WC gives Cu1 Ni2 Sn1 (No. 216) a mean density of states in a window of roughly ±0.2 eV centred on EF of 0.550 states/eV per atom and a Fermi velocity averaged over the Fermi surface of 6.182 10⁵ m/s.
r²SCAN gives B2 TiRu (Pm-3m) (at 4 GPa) a mean density of states in a window of roughly ±0.2 eV centred on EF of 0.233 states/eV per atom and a Fermi velocity averaged over the Fermi surface of 7.120 10⁵ m/s.
LDA (VWN) predicts that Al3 Nb1 Rh1 Ru4 Ti1 (No. 38) has a mean density of states in a window of roughly ±0.2 eV centred on EF of 0.403 states/eV per atom.
PBEsol gives Ag4 Bi1 (No. 68) (at 1.5 gigapascals) a mean density of states in a window of roughly ±0.2 eV centred on EF of 0.316 states/eV per atom.